DFT results

r²SCAN gives Al₂CaGeO₆ (space group #15) an electron occupation of the 2p subshell per oxygen atom of 5.2 and a VBM-referenced center of mass of the occupied O 2p partial DOS of -2.44 eV.

r²SCAN gives AlIr₃La₂Si₄ (space group #115) an electron occupation of the 3p subshell per aluminum atom of 2.2, a normalized first moment of the occupied Al 3p projected density of states about E_F of -4.42 eV, an electron occupation of the 3p subshell per silicon atom of 2.8 and a normalized first moment of the occupied Si 3p projected density of states about E_F of -3.76 eV.

r²SCAN gives Pt₂YbB (space group #180) an electron occupation of the 2p subshell per boron atom of 2.5 and a normalized first moment of the occupied B 2p projected density of states about E_F of -4.46 eV.

r2SCAN+rVV10 gives CrAgTe₄ (space group #10) an electron occupation of the 4d subshell per silver atom of 9.7, a normalized first moment of the occupied Ag 4d projected density of states about E_F of -5.24 eV, an electron occupation of the 3d subshell per chromium atom of 4.9, a normalized first moment of the occupied Cr 3d projected density of states about E_F of -2.35 eV, an electron occupation of the 5s subshell per tellurium atom of 1.9 and a normalized first moment of the occupied Te 5s projected density of states about E_F of -11.45 eV.

r2SCAN+rVV10 gives CuIn4AlSe8 (space group P-42m) an electron occupation of the 3d subshell per copper atom of 9.8, a VBM-referenced center of mass of the occupied Cu 3d partial DOS of -1.20 eV, an electron occupation of the 5s subshell per indium atom of 1.0, a VBM-referenced center of mass of the occupied In 5s partial DOS of -6.39 eV, an electron occupation of the 5p subshell per indium atom of 1.6 and an electron occupation of the 3p subshell per aluminum atom of 1.7.

r²SCAN gives CoNa₆S₄ (space group #186) an electron occupation of the 3d subshell per cobalt atom of 7.5, a VBM-referenced center of mass of the occupied Co 3d partial DOS of -2.21 eV, an electron occupation of the 3p subshell per sulfur atom of 5.3 and a VBM-referenced center of mass of the occupied S 3p partial DOS of -2.12 eV.

r2SCAN+rVV10 predicts that C₁₃H₁₂N₄O₃S (space group #11) has an electron occupation of the 2p subshell per carbon atom of 2.5, a VBM-referenced center of mass of the occupied C 2p partial DOS of -5.90 eV, an electron occupation of the 1s subshell per hydrogen atom of 0.7, a VBM-referenced center of mass of the occupied H 1s partial DOS of -6.01 eV, an electron occupation of the 2p subshell per oxygen atom of 4.6 and a VBM-referenced center of mass of the occupied O 2p partial DOS of -3.73 eV.

r²SCAN predicts that Pt₃TiCa₂Si₄ (space group #115) has an electron occupation of the 3d subshell per titanium atom of 2.9, a normalized first moment of the occupied Ti 3d projected density of states about E_F of -1.62 eV, an electron occupation of the 5d subshell per platinum atom of 9.0, a normalized first moment of the occupied Pt 5d projected density of states about E_F of -4.29 eV, an electron occupation of the 3p subshell per silicon atom of 3.1 and a normalized first moment of the occupied Si 3p projected density of states about E_F of -3.46 eV.